Simulation summary

Crystal, Symmetry, System, Functional, Remark, Result
CrTi2ZrN4, R3m, -, GGA-PBEsol, -, mean density of states in a window of roughly ±0.4 eV centred on EF 0.379 states/eV per atom; spin polarization near the Fermi level -4.66 %; highest spin moment of any atom 1.945 Bohr magnetons
Mg2AgInS4, Cm, "(010) surface, 6.1 Å film", AM05, -, E_vac − E_CBM 4.1 eV
In1 Pt1 Rh1 Sc1 (100) surface, No. 119, 12.8 Å slab, r2SCAN meta-GGA, -, average distance from each atom to its closest neighbor 2.734 Å; distance between the top and bottom atomic planes of the slab 11.47 Å; shortest nearest-neighbor distance 2.552 Å
Ag3 S8 Ti3, No. 166, "neutral sulfur monovacancy (next to 1 Ag and 3 Ti), 28-atom cell, chemical potentials of the pure elements", GAM, doubtful: it includes the strain energy of another functional's geometry, formation energy E_f 1.6 eV
Sc3PTe, P21/m, "(010) surface, 7.8 Å film", DFT-LDA, -, computed band gap 0.0 eV
Sc2Sb2SeS, P4mm, -, GGA-PBEsol, -, volume 22 Å^3/atom
Ga5 N8 Sc3, No. 119, -, r2SCAN meta-GGA, -, strong-absorption onset (α = 10 μm⁻¹) 3.884 eV; R(589 nm) 19.53 %; index of refraction at 589 nm 2.583; optical extinction coefficient at a wavelength of 589 nm 0.000; index of refraction at 193 nm 2.336; optical extinction coefficient at a wavelength of 193 nm 1.992
Au5 Cu1 Sn4 (110) surface, No. 79, 17.8 Å slab, r2SCAN meta-GGA, -, mean density of states in a window of roughly ±0.2 eV centred on EF 0.388 states/eV per atom
Al6 Fe5 Ni1, No. 65, -, PBEsol+SOC, -, mean density of states in a window of roughly ±0.4 eV centred on EF 0.967 states/eV per atom; highest spin moment of any atom 0.761 Bohr magnetons; largest orbital moment magnitude on any atom 0.043 Bohr magnetons
MnFeBr4, R-3m, "Se substituting for Br (next to 3 Mn), 1 in 16", DFT-LDA, doubtful: it includes the strain energy of another functional's geometry, substitution energy E_sub 1.4 eV
NbRuNiAl, F-43m, -, HISS, -, computed band gap 0.0 eV
Pt7AlGe2, I4/mmm, "(100) surface, 4.0 Å film", r2SCAN meta-GGA, -, mean density of states in a window of roughly ±0.2 eV centred on EF 0.544 states/eV per atom
Al4AsSb3, P3m1, "(11-20) surface, 4.3 Å film", DFT-LDA, doubtful: it includes the strain energy of another functional's geometry, surface formation energy 0.6 J m-2
BaAg2Sn2, I4/mmm, "La substituting for Ba, 1 in 5", PET-MAD-S 1.6 (machine-learned potential), -, substitution energy E_sub 0.1 eV
Pd1 Ru1 Sc2, No. 123, -, r2SCAN+SOC, -, mean density of states in a window of roughly ±0.4 eV centred on EF 0.337 states/eV per atom
Bi2 Hf6 V1, No. 157, "tin atom occupying a bismuth lattice site, 1-in-6 replacement", r2SCAN+SOC, doubtful: it includes the strain energy of another functional's geometry, substitution energy E_sub -0.6 eV